{"compound": "MgHgSe2", "space_group": "P3m1", "method": "PBEsol", "mean atomic volume [Å³/atom]": 27.5}
{"compound": "Cr3Pd2", "space_group": "Fmmm", "method": "WC", "density of electronic states g(E) within roughly 0.4 eV on either side of the Fermi level [states/eV per atom]": 1.050}
{"compound": "Ba2Sr3Pd", "space_group": "Immm", "system": "biaxially strained by -0.8% in the (001) plane", "method": "r2SCAN", "unit cell dimension a [Å]": 4.466, "lattice parameter b [Å]": 5.998, "length of lattice vector c [Å]": 22.64, "volumetric mass density [g cm⁻³]": 3.526, "average nearest-neighbor distance [Å]": 3.487, "shortest center-to-vertex distance in the Ba coordination polyhedron [Å]": 4.421}
{"compound": "Ba5Sb2OTe", "space_group": "P4/mmm", "method": "HSE06", "calculated bandgap energy [eV]": 1.10}
{"compound": "Li2SiSSe2", "space_group": "Cmc21", "method": "optB88-vdW", "electron band mass [m₀]": 0.59}
{"compound": "CdCu", "space_group": "P4/mmm", "method": "HISS+SOC", "mean atomic volume [Å³/atom]": 16.1}
{"compound": "Cu2CoBr4", "space_group": "I-42m", "method": "r2SCANh", "maximum spin magnetic moment on a single atom [μ_B]": 2.591}
{"compound": "Ca2MnTeO6", "space_group": "Fm-3m", "method": "HSE12", "remark": "not the ground state; doubtful", "harmonic average of the effective mass of holes over crystal directions [m₀]": 0.800}
{"compound": "tin disulfide", "space_group": "Pbca", "observed": "SnS2 (CdI2 type, berndtite, P-3m1): band gap 2.2 eV", "method": "SCAN+rVV10", "calculated bandgap energy [eV]": 0.49}
{"compound": "ZrAg5O3", "space_group": "P31m", "method": "SevenNet-0 (machine-learned potential)", "elastic stiffness constant C44 [GPa]": 23.35, "Poisson's ratio νH in the Hill approximation": 0.391}
{"compound": "CePdBi", "space_group": "P6_3/mmc", "system": "at the lattice parameters of CePdSb", "method": "LDA", "density of electronic states g(E) within roughly 0.2 eV on either side of the Fermi level [states/eV per atom]": 3.587, "near-EF spin polarization [%]": 83.62, "maximum spin magnetic moment on a single atom [μ_B]": 0.814}
{"compound": "LiScAlBiO6", "space_group": "R3", "system": "-1.5% uniaxial strain parallel to [1-100]", "method": "PBEsol", "remark": "without LO-TO splitting", "maximum zone-center phonon frequency (no LO-TO splitting) [cm⁻¹]": 674}
{"compound": "Ce2AuZnSi2", "space_group": "P-6m2", "method": "HSEsol", "remark": "doubtful", "mean atomic volume [Å³/atom]": 21.9}
{"compound": "InBPSb", "space_group": "P2_1/m", "method": "LDA", "calculated bandgap energy [eV]": 0.00}
{"compound": "Ga2AlPSb2", "space_group": "I-4m2", "system": "at the lattice parameters of Ga2AlAsSb2", "method": "PET-OMat-S (machine-learned potential)", "remark": "without LO-TO splitting", "maximum zone-center phonon frequency (no LO-TO splitting) [cm⁻¹]": 233}
{"compound": "Ba2SrMn2O8", "space_group": "R-3m", "method": "r2SCAN+rVV10", "maximum spin magnetic moment on a single atom [μ_B]": 1.536}
{"compound": "MgYAlSi2", "space_group": "P3m1", "method": "HSE06", "remark": "without LO-TO splitting", "maximum zone-center phonon frequency (no LO-TO splitting) [cm⁻¹]": 370}
{"compound": "Hf2Ge", "space_group": "I4/mcm", "method": "PBEsol", "density of electronic states g(E) within roughly 0.2 eV on either side of the Fermi level [states/eV per atom]": 0.407, "directionally averaged bare plasma frequency [eV]": 3.841, "intraband plasma energy for polarisation parallel to the basal plane [eV]": 2.919, "c-axis Drude plasma frequency [eV]": 5.216, "ρ × λ (directional average) [10⁻¹⁶ Ω m²]": 17.35, "basal-plane ρλ [10⁻¹⁶ Ω m²]": 27.33}
{"compound": "stannite CuZn2InS4", "system": "uniaxial [110] strain of +2.4%, laterally clamped", "method": "SCAN", "calculated bandgap energy [eV]": 1.01}
{"compound": "Cs3RbPd2Te2Se2", "space_group": "P1", "method": "vdW-DF3-opt2", "mean atomic volume [Å³/atom]": 34.1}
{"compound": "GaAl2B2P5", "space_group": "R3m", "system": "at the lattice parameters of GaAl2B2As5", "method": "HSE06", "calculated bandgap energy [eV]": 1.55}
{"compound": "YSc3Al4Pb4", "space_group": "Cm", "system": "at the lattice parameters of YSc3Al4Ge4", "method": "SevenNet-0 (machine-learned potential)", "remark": "without LO-TO splitting", "maximum zone-center phonon frequency (no LO-TO splitting) [cm⁻¹]": 380}
{"compound": "TlInSeI6", "space_group": "I-4", "method": "GW (G0W0 from HSE06)", "calculated bandgap energy [eV]": 2.15}
{"compound": "CdPbS2", "space_group": "P4/mmm", "method": "HSEsol", "density of electronic states g(E) within roughly 0.2 eV on either side of the Fermi level [states/eV per atom]": 0.083}
{"compound": "CaTiN2", "space_group": "I-42d", "system": "at the lattice parameters of CaSnN2", "method": "HSE06", "calculated Eg^dir [eV]": 3.744}
{"compound": "Co8N", "space_group": "Fm-3m", "system": "+1.5% [001]/[110] shear strain", "method": "r2SCAN", "remark": "without LO-TO splitting", "maximum zone-center phonon frequency (no LO-TO splitting) [cm⁻¹]": 513}
{"compound": "V4Cr", "space_group": "R-3m", "method": "PBEsol", "density of electronic states g(E) within roughly 0.2 eV on either side of the Fermi level [states/eV per atom]": 1.367}
{"compound": "Ti3Pd", "space_group": "Pm-3n", "method": "r2SCAN", "compression modulus [GPa]": 147}
{"compound": "Au2Cu", "space_group": "P4/nmm", "method": "EAM (force field)", "remark": "without LO-TO splitting", "maximum zone-center phonon frequency (no LO-TO splitting) [cm⁻¹]": 204}
{"compound": "ordered Ba2Sb0.25P0.75", "space_group": "Amm2", "method": "PBEsol", "calculated bandgap energy [eV]": 0.00}
{"compound": "Pt5Au", "space_group": "P4/mmm", "method": "PBEsol", "enthalpy of formation [eV atom⁻¹]": 0.02}
{"compound": "Sn2WMoS8", "space_group": "P3m1", "method": "r2SCANh+SOC", "calculated Eg^dir [eV]": 1.076}